Simulation summary

With r2SCAN, we obtain for 3R-Ta$_2$CS$_2$ a ΔR between polarizations at 633 nm of 21 points.
With r2SCAN, we obtain for rock-salt SiC (wavelength: 633, thickness: 10) a ΔR between polarizations at 633 nm of 0 points.
Calculations on Cu$_3$GaS$_4$ (space group I$\bar{4}$2m) with r2SCAN yield a ΔR between polarizations at 633 nm of 11 points, an average interband ε$_2$ from 800 to 2500 nm of 8.9, a mean absorption cross section per unit volume of a small sphere in water at wavelengths from 700 to 1350 nm of 37.4 μm² per μm³ and a mean absorption cross section per unit volume of a small sphere in water at wavelengths from 400 to 700 nm of 7.7 μm² per μm³.
Calculations on BaLaSn$_2$O$_6$ (space group R32) with r2SCAN+rVV10 yield a ΔR between polarizations at 633 nm of 1 points, an average interband ε$_2$ from 800 to 2500 nm of 1.2, a mean absorption cross section per unit volume of a small sphere in water at wavelengths from 700 to 1350 nm of 33.1 μm² per μm³ and a mean absorption cross section per unit volume of a small sphere in water at wavelengths from 400 to 700 nm of 3.2 μm² per μm³.
Calculations on Sm6Bi2O7 (space group P-4m2) with r2SCAN yield a ΔR between polarizations at 633 nm of 25 points and a color coordinate difference a* − b* of 37.
Calculations on Ca$_4$DyO$_5$ (space group I4/m) with r2SCAN yield a ΔR between polarizations at 633 nm of 27 points, an average interband ε$_2$ from 800 to 2500 nm of 0.5, a mean absorption cross section per unit volume of a small sphere in water at wavelengths from 700 to 1350 nm of 51.1 μm² per μm³ and a mean absorption cross section per unit volume of a small sphere in water at wavelengths from 400 to 700 nm of 3.5 μm² per μm³.
With r2SCAN, we obtain for ZnSc$_8$Hf$_6$N$_{15}$ (space group R$\bar{3}$m) a ΔR between polarizations at 633 nm of 16 points and a color coordinate difference a* − b* of 67.
Calculations on rock-salt ScO with r2SCAN yield a ΔR between polarizations at 633 nm of 0 points, an average interband ε$_2$ from 800 to 2500 nm of 2.8, a mean absorption cross section per unit volume of a small sphere in water at wavelengths from 700 to 1350 nm of 1.1 μm² per μm³ and a mean absorption cross section per unit volume of a small sphere in water at wavelengths from 400 to 700 nm of 91.9 μm² per μm³.
With r2SCAN, we obtain for AcTa$_2$O$_6$ (space group P4/mmm) a ΔR between polarizations at 633 nm of 9 points.
With PBEsol, we obtain for Rb$_{20}$Ge$_5$O$_4$ (space group I222) (wavelength: 633, thickness: 10) a ΔR between polarizations at 633 nm of 12 points, a mean absorption cross section per unit volume of a small sphere in water at wavelengths from 400 to 700 nm of 22.5 μm² per μm³, a mean absorption cross section per unit volume of a small sphere in water at wavelengths from 700 to 1350 nm of 35.4 μm² per μm³ and an average interband ε$_2$ from 800 to 2500 nm of 6.2.
Calculations on MgSc$_3$Zr$_2$N$_6$ (space group C2/m) with r2SCAN yield a ΔR between polarizations at 633 nm of 2 points.
With r2SCAN, we obtain for Sc7O2N5 (space group R-3m) a ΔR between polarizations at 633 nm of 26 points, an average interband ε$_2$ from 800 to 2500 nm of 10.9, a mean absorption cross section per unit volume of a small sphere in water at wavelengths from 700 to 1350 nm of 33.7 μm² per μm³ and a mean absorption cross section per unit volume of a small sphere in water at wavelengths from 400 to 700 nm of 10.3 μm² per μm³.
With r2SCAN, we obtain for In$_3$O$_4$ (space group Fd$\bar{3}$m) a ΔR between polarizations at 633 nm of 0 points and a color coordinate difference a* − b* of 5.0.
Calculations on Be12AlB6 (space group C2/m) with r2SCAN yield a ΔR between polarizations at 633 nm of 3 points and a color coordinate difference a* − b* of -98.
With r2SCAN, we obtain for LuS2 (space group P4/nmm) a ΔR between polarizations at 633 nm of 56 points.
With r2SCAN, we obtain for SrNd$_2$B$_{15}$H$_2$ (space group P4/mmm) a ΔR between polarizations at 633 nm of 3 points, an average interband ε$_2$ from 800 to 2500 nm of 12.8, a mean absorption cross section per unit volume of a small sphere in water at wavelengths from 700 to 1350 nm of 28.3 μm² per μm³ and a mean absorption cross section per unit volume of a small sphere in water at wavelengths from 400 to 700 nm of 7.0 μm² per μm³.
Calculations on PdAlO2 (space group R-3m) with r2SCAN yield a ΔR between polarizations at 633 nm of 18 points, an average interband ε$_2$ from 800 to 2500 nm of 3.9, a mean absorption cross section per unit volume of a small sphere in water at wavelengths from 700 to 1350 nm of 11.9 μm² per μm³ and a mean absorption cross section per unit volume of a small sphere in water at wavelengths from 400 to 700 nm of 30.8 μm² per μm³.
Calculations on MgHf$_3$S$_6$ (space group C2/m) (wavelength: 633, thickness: 10) with r2SCAN+rVV10 yield a ΔR between polarizations at 633 nm of 14 points.
With r2SCAN, we obtain for Sm$_8$Bi$_3$O$_9$ (space group I$\bar{4}$m2) a ΔR between polarizations at 633 nm of 41 points and a color coordinate difference a* − b* of 42.
With r2SCAN, we obtain for Li$_3$MgCu$_2$Si$_2$ (space group P$\bar{4}$m2) a ΔR between polarizations at 633 nm of 5 points, an average interband ε$_2$ from 800 to 2500 nm of 7.4, a mean absorption cross section per unit volume of a small sphere in water at wavelengths from 700 to 1350 nm of 18.5 μm² per μm³ and a mean absorption cross section per unit volume of a small sphere in water at wavelengths from 400 to 700 nm of 4.9 μm² per μm³.
With PBEsol, we obtain for La$_2$Nb$_{12}$W$_3$O$_{37}$ (space group C2/m) (wavelength: 633, thickness: 10) a ΔR between polarizations at 633 nm of 34 points, a mean absorption cross section per unit volume of a small sphere in water at wavelengths from 400 to 700 nm of 15.6 μm² per μm³, a mean absorption cross section per unit volume of a small sphere in water at wavelengths from 700 to 1350 nm of 23.6 μm² per μm³ and an average interband ε$_2$ from 800 to 2500 nm of 16.0.
With r2SCAN, we obtain for B2 MgTl (space group Pm$\bar{3}$m) a ΔR between polarizations at 633 nm of 0 points, an average interband ε$_2$ from 800 to 2500 nm of 24.4, a mean absorption cross section per unit volume of a small sphere in water at wavelengths from 700 to 1350 nm of 0.5 μm² per μm³ and a mean absorption cross section per unit volume of a small sphere in water at wavelengths from 400 to 700 nm of 12.3 μm² per μm³.
Calculations on In$_4$S$_5$ (space group R$\bar{3}$m) with r2SCAN+rVV10 yield a ΔR between polarizations at 633 nm of 42 points and a color coordinate difference a* − b* of 24.
With r2SCAN, we obtain for Sr3YO4 (space group I4/mmm) a ΔR between polarizations at 633 nm of 30 points, an average interband ε$_2$ from 800 to 2500 nm of 1.0, a mean absorption cross section per unit volume of a small sphere in water at wavelengths from 700 to 1350 nm of 51.0 μm² per μm³ and a mean absorption cross section per unit volume of a small sphere in water at wavelengths from 400 to 700 nm of 4.7 μm² per μm³.
Calculations on NaSrCa2Nb4O12 (space group Pmmn) with r2SCAN yield a ΔR between polarizations at 633 nm of 42 points, an average interband ε$_2$ from 800 to 2500 nm of 0.6, a mean absorption cross section per unit volume of a small sphere in water at wavelengths from 700 to 1350 nm of 49.0 μm² per μm³ and a mean absorption cross section per unit volume of a small sphere in water at wavelengths from 400 to 700 nm of 2.9 μm² per μm³.
Calculations on Ge$_2$SbO$_6$ (space group P4$_2$/mnm) with r2SCAN+rVV10 yield a ΔR between polarizations at 633 nm of 12 points, an average interband ε$_2$ from 800 to 2500 nm of 2.4, a mean absorption cross section per unit volume of a small sphere in water at wavelengths from 700 to 1350 nm of 16.8 μm² per μm³ and a mean absorption cross section per unit volume of a small sphere in water at wavelengths from 400 to 700 nm of 10.7 μm² per μm³.
Calculations on BaSr$_2$Hf$_6$N$_9$ (space group P$\bar{3}$1m) with r2SCAN yield a ΔR between polarizations at 633 nm of 23 points, an average interband ε$_2$ from 800 to 2500 nm of 1.8, a mean absorption cross section per unit volume of a small sphere in water at wavelengths from 700 to 1350 nm of 33.1 μm² per μm³ and a mean absorption cross section per unit volume of a small sphere in water at wavelengths from 400 to 700 nm of 8.1 μm² per μm³.
With r2SCAN, we obtain for Sr$_2$La$_3$C$_{10}$ (space group I4/mmm) a ΔR between polarizations at 633 nm of 7 points, an average interband ε$_2$ from 800 to 2500 nm of 12.0, a mean absorption cross section per unit volume of a small sphere in water at wavelengths from 700 to 1350 nm of 39.1 μm² per μm³ and a mean absorption cross section per unit volume of a small sphere in water at wavelengths from 400 to 700 nm of 19.0 μm² per μm³.
With r2SCAN, we obtain for Li3CuS8 (space group C2/m) a ΔR between polarizations at 633 nm of 48 points, an average interband ε$_2$ from 800 to 2500 nm of 9.9, a mean absorption cross section per unit volume of a small sphere in water at wavelengths from 700 to 1350 nm of 14.9 μm² per μm³ and a mean absorption cross section per unit volume of a small sphere in water at wavelengths from 400 to 700 nm of 24.3 μm² per μm³.
With r2SCAN+rVV10, we obtain for Mg$_4$Ni$_4$GeSb$_3$ (space group P$\bar{4}$3m) a ΔR between polarizations at 633 nm of 0 points and a color coordinate difference a* − b* of 8.0.
With r2SCAN, we obtain for Nd$_3$Th$_4$N$_7$ (space group R3) a ΔR between polarizations at 633 nm of 7 points and a color coordinate difference a* − b* of 53.
Calculations on Ca2YCu3O6 (space group C2/m) with r2SCAN yield a ΔR between polarizations at 633 nm of 4 points, an average interband ε$_2$ from 800 to 2500 nm of 0.1, a mean absorption cross section per unit volume of a small sphere in water at wavelengths from 700 to 1350 nm of 30.3 μm² per μm³ and a mean absorption cross section per unit volume of a small sphere in water at wavelengths from 400 to 700 nm of 11.8 μm² per μm³.